Computed values

At the DFT-PBE level, Fe4CoPtNi4 (Pm, No. 6) (+4.5% biaxial strain in the (001) plane, other dimensions held) shows an avg. NN distance rNN of 2.561 Å, a shortest bond length from Ni to its first coordination sphere of 2.540 Å and a maximum first-shell Ni–neighbour separation r_max of 2.697 Å.